DFT results

formula  space group  case  theory  quadrupole coupling eQVzz/h of ⁶⁹Ga [MHz]  net spin on the atom (in its Voronoi cell) [electrons]
GaN  -  In<sub>Ga</sub>–Vac<sub>Ga</sub> pair, charge -1, spin 1, about Cs symmetry, nucleus: Ga with 4 N at 1.92 to 1.96 Å, 1.92 Å from the atom with the most spin, mean of 2 alike  PBEsol on HSE06 geometries  12.7  -0.002
beta-Ga2O3  C2/m  Ag on Ga's site, charge -1, spin 1/2, on the Ga site with 6 O at a mean 2.00 Å, about C1 symmetry, nucleus: Ga with 6 O at 1.90 to 2.09 Å, 3.08 Å from the atom with the most spin  DD-PBE0 on HSE06 geometries  8.09  -0.001